| Formula | Space group | Method | Remark | Lattice constant a [Å] | Density [g/cm³] | Mean distance to the nearest neighbour [Å] |
|---|---|---|---|---|---|---|
| Co4 Pt1 Ti1 | F4̄3m | DFT (r2SCAN) | doubtful | 6.665 | 10.74 | 2.487 |